DFT results

- ZrPdGa (space group Cm): r²SCAN DOS within ~0.4 eV of E_F 0.630 states/eV per atom, maximum zone-centre phonon frequency ω_max of the modelled cell 224.2 cm-1
- YFeOSe2 (space group C2/m): AM05+U DOS within ~0.4 eV of E_F 0.239 states/eV per atom, electron spin polarization in an energy window around E_F 72.53 %, largest single-site spin moment (m_max) 3.340 Bohr magnetons
- ZrSc2Pt3Pd3In3 (space group Imm2), (100) biaxial strain, ε_∥ = +2%, ε_⊥ = 0: GGA-PBEsol DOS within ~0.4 eV of E_F 0.532 states/eV per atom, strain energy E_s 14.03 meV atom⁻¹, mean in-plane stress (negative in compression) 6.141 GPa
- Ge3Bi2SeTe5 (space group R3m): vdW-DF3-opt1 DOS within ~0.4 eV of E_F 0.283 states/eV per atom
- VMnAs (space group P4/nmm): PBEsol+SOC DOS within ~0.4 eV of E_F 0.660 states/eV per atom, largest single-site spin moment (m_max) 3.358 Bohr magnetons, maximum absolute m_orb over all atomic sites 0.021 Bohr magnetons
- Cd5Sn3Se8 (space group R-3m), (0001) biaxial strain, ε = -1.5%: GGA-PBEsol DOS within ~0.4 eV of E_F 0.155 states/eV per atom, strain energy E_s 3.109 meV atom⁻¹, mean in-plane stress (negative in compression) -1.400 GPa
- Mn4FeGa (space group C2/m): r²SCAN (remark: doubtful) DOS within ~0.4 eV of E_F 0.630 states/eV per atom, electron spin polarization in an energy window around E_F -11.70 %, largest single-site spin moment (m_max) 3.758 Bohr magnetons
- FeCu3Si6N6 (space group P-31m): vdW-DF-cx DOS within ~0.4 eV of E_F 0.708 states/eV per atom
- BaSr2LaO4 (space group Cm): AM05 DOS within ~0.4 eV of E_F 0.223 states/eV per atom
- Hf3TiSe5Te3 (space group P3m1): rVV10 DOS within ~0.4 eV of E_F 0.328 states/eV per atom, modulus of rigidity (Hill average) 20.67 GPa, Hill-averaged Young's modulus 51.22 GPa, C11 90.15 GPa, C12 19.78 GPa, C13 12.74 GPa
- YSnAs2 (space group P4/mmm): LDA (remark: doubtful) DOS within ~0.4 eV of E_F 0.331 states/eV per atom
- SnGeSi4 (space group P3m1): r²SCAN DOS within ~0.4 eV of E_F 0.067 states/eV per atom